DFT results

optB88-vdW run on YPd2Ge2(100) surface (No. 139), thickness t = 6.3 Å finished: E_vac − EF = 4.15 eV
r²SCAN run on ilmenite cadmium metastannate, Hg substituting for Cd (Hg_Cd), 1 out of 8 finished: computed widest gap in the density of states around EF = 1.551 eV, computed electronic gap between occupied and empty levels = 1.551 eV [experiment: undoped CdSnO3 (ilmenite, R-3): band gap 3.07 eV]
GGA-PBEsol run on Sc4Ir3(0001) surface (No. 166), thickness t = 21.9 Å finished: D(E) averaged from about 0.2 eV below to about 0.2 eV above EF = 0.560 states/eV per atom
HSE run on MgLaNO (No. 29), Sb substituting for Mg (Sb_Mg), 1 out of 8 finished: substitutional energy = 5.11 eV
r²SCAN run on CsNpCuS3 (No. 63) finished: magnetic moment = 0.50 μB/atom
HISS run on GdPdTl (P-62m), (10-10) surface, 6.7 Å film finished: magnetic moment = 2.60 μB/atom
HISS run on ordered Sn0.5Ge0.5PtO4 (No. 71) finished: computed VBM–CBM gap = 2.62 eV
PBEsol+D3(BJ) run on As2Se3 (arsenic triselenide) (No. 12), neutral Se vacancy (V_Se) (site 2 of 3), 30-atom host supercell, As-rich regime (remark: doubtful: it includes the strain energy of another functional's geometry) finished: energy of formation = 1.58 eV
GGA-PBEsol run on Rb2KCu3P2 (R-3m) finished: θD^el = 179.1 K
r²SCAN run on Mg6Sc6ZrTi2 (Fmmm) finished: volume per atom = 22.5 Å³/atom
GGA-PBEsol run on TiCu2 (No. 194), Fe substituting for Cu (Fe_Cu) (site 1 of 2), 1 out of 24 (remark: doubtful) finished: D(E) averaged from about 0.4 eV below to about 0.4 eV above EF = 1.056 states/eV per atom, spin polarisation in the vicinity of the Fermi level = 24.74 %, cell spin magnetic moment = 13.54 μB, largest atomic spin magnetic moment = 1.716 μB
GGA-PBEsol run on GaAlAsSb (P1), neutral As-on-Al antisite (site 1 of 3), 36-atom cell, from the pure elements finished: energy of formation = 1.81 eV